DFT results

r2SCAN+rVV10 gives selenium-substituted monoclinic HfO₂, space group P21/c, with Se on 1.56% of anion sites (Hf₃₂O₆₃Se cell at its equilibrium lattice parameters) an effective coordination number of hafnium of 6.7, an average bond length of Hf of 2.132 Å, an effective coordination number of oxygen of 3.4, an average bond length of O of 2.131 Å, an effective coordination number of selenium of 3.6 and an average bond length of Se of 2.549 Å.
r2SCAN+rVV10 predicts that the polar Pca2₁ phase of Hf₀.₅Zr₀.₅O₂ doped with N on 3.12% of anion sites and compensated by vacancies on 1.56% of O sites (Hf₁₆Zr₁₆O₆₁N₂ SQS supercell, one configuration, matched to the polar phase's (111) plane at +2% biaxial strain, own lowest-energy orientation) has an effective coordination number of hafnium of 6.6, an average bond length of Hf of 2.145 Å, an effective coordination number of zirconium of 6.5, an average bond length of Zr of 2.152 Å, an effective coordination number of oxygen of 3.4 and an average bond length of O of 2.149 Å.
r2SCAN+rVV10 predicts that monoclinic (P21/c) Hf0.5Zr0.5O2 with Se on 6.25% of the anion sites (stress-free, one quasi-random Hf16Zr16O60Se4 cell) has an effective coordination number of hafnium of 6.7, an average bond length of Hf of 2.143 Å, an effective coordination number of zirconium of 6.2, an average bond length of Zr of 2.159 Å, an effective coordination number of oxygen of 3.4 and an average bond length of O of 2.147 Å.